| Compound | Symmetry | Method | Magnetization M [μB per atom] |
|---|---|---|---|
| LiUO3Cl | Imma | r²SCAN+D4 | 0.00 |
| BAs | R-3m | r²SCAN+rVV10 | 0.00 |
| CaCu12Be5Ge6Se24 | C2 | HSE06 hybrid DFT | 0.00 |
| Mg2SeS | R-3m | r2SCAN meta-GGA | 0.00 |
| Cd3Al7B12 | P31m | r2SCAN meta-GGA | 0.00 |
| KMnW2O8 | P-1 | r2SCAN meta-GGA | 0.00 |
| Co3NiGe4 | Pm | r2SCAN meta-GGA | 0.12 |
| In2TeSe4 | C2/m | r²SCAN+rVV10 | 0.00 |